Calculated properties

crystal & space group & case & method & remark & result \\
\hline
FeIrPt6 & I4/mmm, No. 139 & biaxial ε∥ = +2%, (001) plane & DFT-PBEsol & - & mean in-plane stress, positive in tension 6.843 GPa \\
SrCa2PbTe4 & P2/m, No. 10 & - & WC & doubtful & mean electron effective mass 0.24 m_e \\
MoPdSe4 & P2_1/c, No. 14 & - & DFT-r2SCAN & - & bulk modulus 107 GPa \\
SnPbGe2 & Pmc2_1, No. 26 & - & rSCAN & doubtful: it includes the strain energy of another functional's geometry & formation energy 0.1 eV/atom \\